First-principles data

Within HSE06 on r²SCAN+rVV10 geometries, polar orthorhombic (Pca21) Hf0.5Zr0.5O2 with Sr on 3.12% of the cation sites and compensating vacancies on 1.56% of the O sites (clamped to the polar phase's (111) plane at -1% biaxial strain, in its own lowest orientation, one quasi-random Zr16Hf15SrO63 cell) (remark: not checked against measurements) is found to have a highest occupied level relative to that of the polar Pca2_1 film, aligned at the anions of 0.00 eV and a CBM position referenced to the CBM of the polar Pca21 film, using anion alignment of 0.00 eV.